With r²SCAN+U, we obtain for CuCoMnO4 in P4122, tetragonal a site-projected magnetic moment of Cu of -0.28 μB, a site-projected magnetic moment of Co of 0.08 μB and a site-projected magnetic moment of Mn of 3.01 μB.